Within DFT-r2SCAN, EuB8O7N4 (P1) (remark: the magnetic order is undecided) is found to have a net moment of 0.35 μB per atom.